The neutral Li_i defect in zirconium hafnium oxide (Zr3HfO8) [Amm2] (24-atom cell) was studied in PBE, where its total magnetic moment per cell equals 0.969 Bohr magnetons and its largest atomic spin magnetic moment equals 0.136 Bohr magnetons.
the GeSiN2O(100) surface [P21] (14.4 Å film) was studied in PBEsol, where its electron affinity χ equals 3.9 eV.
barium lead titanium oxide (BaPbTi2O6) [P4/mmm] was studied in PBEsol0, where its calculated VBM–CBM gap equals 3.8 eV.
The B_Si defect (site 1 of 2) in SnSi3O8 [C2/m] (1 in 9) was studied in LDA, where its lattice constant a equals 8.584 angstrom, its unit-cell edge length b equals 5.627 angstrom, its unit cell dimension c equals 4.317 angstrom, its average distance from the dopant site to its 6 nearest neighbors equals 1.842 angstrom and its lattice volume change on a per-atom basis equals 0.135 %.
Within HSE06@PBE, a (010)-oriented surface of indium gallium aluminum nitride (InGaAlN3) [Cm] (8.1 Å film) is found to have an IP of 6.3 eV.
Al substituting for Ge in beta-Ge3N4 [P63/m] (1 in 12) was studied in PBEsol, where its calculated width of the largest electronic gap close to EF equals 2.185 eV and its calculated highest occupied to lowest unoccupied eigenvalue gap equals 0.000 eV.
Ag4GeCS6 [Cm] was studied in PBE, where its average distance from Ge to its 4 nearest neighbors equals 2.259 angstrom and its average distance from C to its 4 nearest neighbors equals 2.117 angstrom.
Within PET-OMAD-S (machine-learned potential), Pt3Rh5 intermetallic [I4/mmm] is found to have a formation energy of 0.0 eV/atom.
Within r²SCAN, a (11-20)-oriented surface of tin germanide (SnGe3) [R3m] (6.3 Å film, hydrogen-capped) is found to have an excess energy per unit surface area vs. the bulk and free H2 molecules of 0.333 J m⁻².
Mg substituting for Al (site 2 of 3) in GaAlP2 [P3m1] (1 in 9) was studied in r2SCAN+rVV10 (remark: doubtful: it includes the strain energy of another functional's geometry), where its substitutional energy equals 1.3 eV.
Within HSE06@PBE, a (010)-oriented surface of zinc chloride (ZnCl2) [Pna21] (15.6 Å film) is found to have a calculated minimum direct band gap of 5.107 eV.
Within PBE, the neutral V_Al defect (site 2 of 3) in scandium aluminum oxide (ScAl3O6) [R3] (40-atom cell) is found to have a mean outward relaxation of the nearest neighbours around the defect of 0.188 angstrom and a maximum change in position of a host atom of 0.234 angstrom.